DFT results

According to RPBE, a Ru(0001) B step with a triangular microfacet, Ag at every third edge position and a single Ru adatom at it (remark: the same calculation in r2SCAN+rVV10 missed its lab check on metal adatoms; the adatom is metastable, as it's lower once it enters or rearranges the surface; functionals disagree on its spin; the added element's arrangement is assumed) has an adsorption energy at the step foot, relative to the free atom (negative = bound) of -5.164 eV.
At the PBEsol level, Ir/Ir(111), single adatom at a B-type step with alternating Ir and Ag edge atoms (remark: the same calculation in r2SCAN+rVV10 missed its lab check on metal adatoms; the adatom is metastable, as it's lower once it enters or rearranges the surface; the added element's arrangement is assumed) shows an adsorption energy at the step foot, relative to the free atom (negative = bound) of -7.201 eV.
According to PBEsol, a single Ru adatom at an A step (with a square microfacet) of Rh(111) (remark: the same calculation in r2SCAN+rVV10 missed its lab check on metal adatoms; functionals disagree on its spin) has an adsorption energy at the step foot, relative to the free atom (negative = bound) of -6.763 eV.
At the RPBE level, a single Cu adatom at an A step (with a square microfacet), with In in every second site of its edge, of Cu(111) (remark: the same calculation in r2SCAN+rVV10 missed its lab check on metal adatoms; the adatom is metastable, as it's lower once it enters or rearranges the surface; the added element's arrangement is assumed) shows an adsorption energy at the step foot, relative to the free atom (negative = bound) of -2.804 eV.
At the RPBE level, a single Cu adatom at a square-microfacet (A-type) step on the Al(111) surface (remark: the same calculation in r2SCAN+rVV10 missed its lab check on metal adatoms) shows an adsorption energy at the step foot, relative to the free atom (negative = bound) of -3.190 eV.